DFT results

| Crystal | Space group | Case | Method | Result |
|---|---|---|---|---|
| orthorhombic WPt2 | Immm, no. 71 | (001) biaxial strain, ε∥ = +3%, ε⊥ = 0 | HSE | lowest q = 0 optical phonon frequency ν_opt (minus sign if imaginary) 93.36 cm-1 |
| SnGe3 | P-4m2 | -0.5% biaxial strain in the (001) plane | GGA-PBEsol | V/N 25 Å³/atom |